Computed values

Within rev-vdW-DF2, GaMe3-adsorbed clean Pt(111) slab (coverage 0.94 per nm², reacted: split into GaCH3 (on Pt) and 2 × CH3 (on Pt), 2 Ga-C bonds opened) is found to have a shortest bond length between an Ga atom of the adsorbate and an Pt atom of the surface of 2.47 Å.